Simulation summary

the step in which adsorbed CCHCHCHO and adsorbed O react to give adsorbed CCHCHCO and adsorbed OH on Pt(111) was studied in rev-vdW-DF2 (remark: this method missed its lab check), where its activation energy relative to the separately adsorbed reactants equals 1.12 eV.
Within optB88-vdW//rev-vdW-DF2, the surface reaction AlCl2* + CuI* → AlCl2I* + Cu* on an Al/Cu-terminated θ-CuAl2(101) slab (remark: the same calculation in rev-vdW-DF2 missed its lab check; the saddle is only one stage's, and another may be higher; DFT didn't follow the whole path) is found to have an activation energy relative to the separately adsorbed reactants of 0.12 eV.
Within rev-vdW-DF2, the reaction Rh(CH2CHCH2)3* + H* → Rh(CH2CHCH2)2* + CH3CHCH2* on Rh(111) (remark: this method missed its lab check; the barrier may be far too high, as the path may not begin at the reactant's lowest pose; only an estimate, as no saddle converged) is found to have an activation energy relative to the separately adsorbed reactants of 0.85 eV.
Within optB88-vdW//rev-vdW-DF2, the reaction Hf(N(CH3)2)4* + H* → Hf(N(CH3)2)3* + HN(CH3)2* on Si-terminated HfSi(210) (axes b < c < a) (remark: the same calculation in rev-vdW-DF2 missed its lab check; the saddle is only one stage's, and another may be higher; DFT didn't follow the whole path) is found to have an activation energy relative to the separately adsorbed reactants of 1.07 eV.
the elementary step SiH4(ads) + F(ads) → SiH3(ads) + HF(ads) on tetragonal MoSi2(112) (Si termination) precovered with 9.7 F nm⁻² (surface cell area 1.24 nm²) was studied in optB88-vdW//rev-vdW-DF2 (remark: the same calculation in rev-vdW-DF2 missed its lab check on clean surfaces' barriers; the surface itself rearranges; the layer rearranges into a higher form than its reference, and a lower one may exist; may include a further rebuilding of the surface), where its activation energy relative to the separately adsorbed reactants equals 2.42 eV, its reverse barrier referenced to the products adsorbed separately equals 1.43 eV and its change in transition-state energy from the clean surface, with both energies relative to the gas equals 1.04 eV.
Within rev-vdW-DF2, the reaction Ir(acac)(CO)2* + O* → Ir(CO)2* + CH3C(O)2CHC(CH3)O* on Ir(111) precovered with 7.4 O per nm² (1.61 nm² cell, acac: acetylacetonate) (remark: this method missed its lab check on clean surfaces' barriers; the barrier may be far too high, as the path may not begin at the reactant's lowest pose; the barrier may be too low, as DFT didn't follow the whole path; DFT didn't follow the whole path) is found to have an activation energy relative to the separately adsorbed reactants of 2.72 eV.
Within optB88-vdW//rev-vdW-DF2, the reaction Ru(C2H5)Cp(CO)2* + O* → Ru(C2H5)(CO)2* + cyclo[CH(O)CHCHCHCH]* on Ru(0001) precovered with 7.5 O per nm² (surface cell area 1.59 nm²) (remark: the same calculation in rev-vdW-DF2 missed its lab check on clean surfaces' barriers; an adsorbed state may be short-lived; the barrier may be far too high, as the path may not begin at the reactant's lowest pose; the barrier may be too low, as DFT didn't follow the whole path; DFT didn't follow the whole path) is found to have an activation energy relative to the separately adsorbed reactants of 2.89 eV.
Within r2SCAN+rVV10//rev-vdW-DF2, the reaction MoCp2Cl2* + O* → MoCpCl2* + cyclo[CH(O)CHCHCHCH]* on Mo(110) precovered with 9.1 O per nm² (surface cell area 1.75 nm²) (remark: the same calculation in rev-vdW-DF2 missed its lab check on clean surfaces' barriers; the barrier may be far too high, as the path may not begin at the reactant's lowest pose; only an estimate, as no saddle converged) is found to have an activation energy relative to the separately adsorbed reactants of 1.07 eV.
the reaction H2O* + O* → 2 OH* on Si/Ti-terminated C54-TiSi2(131) (axes a < b < c) was studied in RPBE//rev-vdW-DF2, where its activation energy relative to the separately adsorbed reactants equals 0.56 eV.
Within rev-vdW-DF2, the reaction Ni(iPr-amd)2* + H* → Ni(iPr-amd)* + HiPr-amd* on Ni/Si-terminated NiSi(010) (axes b < a < c) (HiPr-amd: N,N'-diisopropylacetamidine, iPr-amd: N,N'-diisopropylacetamidinate) (remark: this method missed its lab check; the surface itself rearranges; the barrier may be far too high, as the path may not begin at the reactant's lowest pose; only an estimate, as no saddle converged) is found to have an activation energy relative to the separately adsorbed reactants of 1.21 eV.
Within r2SCAN+rVV10//rev-vdW-DF2, the reaction Cu(hfac)2* + H* → Cu(hfac)* + Hhfac* on Cu(111) (Hhfac: hexafluoroacetylacetone (enol), hfac: hexafluoroacetylacetonate) (remark: the same calculation in rev-vdW-DF2 missed its lab check; a lower path, on which other bonds change too, may exist; a lower minimum lies just before the saddle; only an estimate, as no saddle converged) is found to have an activation energy relative to the separately adsorbed reactants of 1.09 eV.
RuCl4* + AlH3* -> AlH3Cl* + RuCl3* on Al/Ru-terminated RuAl (110) was studied in optB88-vdW//rev-vdW-DF2 (remark: the same calculation in rev-vdW-DF2 missed its lab check; only an estimate, as no saddle converged; further bonds break past the saddle), where its activation energy relative to the separately adsorbed reactants equals 0.98 eV.